gaseous WOF4, name: tetrafluorooxotungsten by ωB97M-V//ωB97X-D3(BJ) → W 5d component of the MO hosting the attached electron after geometry relaxation of the anion 71 %, F 2p component of the MO hosting the attached electron after geometry relaxation of the anion 23 %, contribution from outside the free atoms' occupied shells to the extra electron's orbital in the optimised anion 6 %, rms radius of the anion orbital holding the extra electron after geometry relaxation 1.3 angstrom